Computed values

NiCuAl2 (Cm), (010) surface, 7.3 Å film / BLYP / WF 3.66 eV
YSc2N3, (110) slab, roughly 9 Å in thickness, corresponding to a {100} face of the cubic parent / DFT (PBE) (remark: doubtful: the gap is so narrow that the bands may be crossed or inverted) / calculated direct gap Eg,dir 0.016 eV
cubic Zn4SO3 (P-43m, No. 215) / DFT (PBE) / bulk modulus B 109 GPa
monoclinic H2CoO2 (C2/m, No. 12), neutral hydrogen-site vacancy (VH), 30-site supercell / LDA+U / total spin moment per cell 1 Bohr magnetons / maximum site-projected spin moment 3.073 Bohr magnetons
HfNF (Pmn21), (100) surface, 6.6 Å film / HSEsol / ionisation energy 5.64 eV
(110)-oriented tetragonal ordered Ba0.5Sr0.5O surface (P4/mmm, No. 123), thickness t = 10.7 Å / PBE0@PBE / calculated direct gap Eg,dir 3.932 eV
(001)-oriented HT-clinoenstatite MgSiO3 surface, thickness t = 7.4 Å / PBE+D3 / calculated direct gap Eg,dir 3.180 eV; vs experimental value: bulk MgSiO3 (enstatite, Pbca): band gap 8.8 eV (300 K, normal-incidence specular reflectance)
(100)-oriented ZrSi2-type HfSi2 surface, thickness t = 9.1 Å / MACE-MPA-0 (machine-learned potential) / surface energy γ 2.09 J/m²
monoclinic ordered PtS0.5Se1.5 (Pm, No. 6), 2D sheet, 1L / DFT-LDA / calculated direct gap Eg,dir 1.541 eV
Hf2ZrTiO8 (P1) / DFT (PBEsol) / density 7.832 g/cm^3 / mean nearest-neighbour distance 2.006 Å / lattice constant a 5.031 Å / b-axis lattice constant 5.095 Å / c 5.234 Å / mean Ti–neighbor distance (7 nearest neighbors) 2.076 Å
(010)-oriented orthorhombic ordered Hf0.5Zr0.5O2 surface (Pmmn, No. 59), thickness t = 7.1 Å / PBE0@PBE / E_vac − E_CBM 1.13 eV
cubic ordered CdTe0.25Se0.75 (P-43m, No. 215), neutral tellurium-site vacancy (VTe), 32-site supercell, all Δμ = 0 relative to the elemental phases / vdW-DF2 (remark: doubtful: it includes the strain energy of another functional's geometry) / defect formation enthalpy ΔHf 0.49 eV
tetragonal PbO / SevenNet-l3i5 (machine-learned potential) (remark: doubtful: it includes the strain energy of another functional's geometry) / E_form -1.12 eV per atom; vs experimental value: formation enthalpy -219 kJ/mol (litharge (red), 298.15 K)
InBi, (100) film, about 12 Å thick / WC / WF 3.89 eV
monoclinic ordered Cd0.8Hg0.2S (Cm, No. 8), chlorine at the sulfur position (ClS) (site 3 of 5), 1-in-15 replacement / DFT (PBE) / lattice constant a 7.347 Å / b-axis lattice constant 4.241 Å / c 17.51 Å / avg. dopant–NN distance (4 neighbors) 2.928 Å / relative change in volume per atom 2.648 %
(010)-oriented monoclinic ordered Zr0.5Ti0.5O2 surface (P2_1/m, No. 11), thickness t = 5.8 Å / DFT (PBEsol) / surface energy γ 0.41 J/m²
trigonal Sc3In2Ga3BAl3N12 (P3, No. 143) / DFT (PBEsol) / average electron effective mass 0.25 m0
trigonal In4TeSeS2 (P3m1, No. 156), arsenic at the selenium position (AsSe), 1 in every 4, with -1.5% equibiaxial strain parallel to (0001) in the ordered crystal's frame / PBE+D3(BJ) (remark: doubtful: the moment doesn't fit the electron count, so bands are partly filled on this k-mesh) / total spin moment per cell 0.756 Bohr magnetons / maximum site-projected spin moment 0.057 Bohr magnetons
(001)-oriented NaCl-type KI surface, thickness t = 10.5 Å / DFT (PBE) / E_vac − E_CBM 1.79 eV; vs experimental value: KI (Fm-3m): electron affinity 1.1 eV
monoclinic TaMoSe4 (Cm, No. 8) / DFT-LDA (remark: doubtful: it includes the strain energy of another functional's geometry) / E_form -0.77 eV per atom
tetragonal ordered Sn0.5Si0.5S2 (P-4m2, No. 115) / B3LYP / calculated largest Eg near the Fermi energy 2.756 eV / calculated E_LUMO − E_HOMO 2.756 eV
rhombohedral TiTaC2 (R-3m, No. 166), nitrogen at the carbon position (NC), 1-in-14 replacement / DFT (r2SCAN) / lattice constant a 3.114 Å / c 15.21 Å / avg. dopant–NN distance (6 neighbors) 2.221 Å / relative change in volume per atom -0.341 %
orthorhombic Sr3ZrHfTiO9 (Amm2, No. 38) / DFT (r2SCAN) / calculated bandgap 3.04 eV
(001)-oriented cubic ScN surface, thickness t = 13.4 Å / PW91 (remark: doubtful: it includes the strain energy of another functional's geometry) / surface energy γ 1.24 J/m²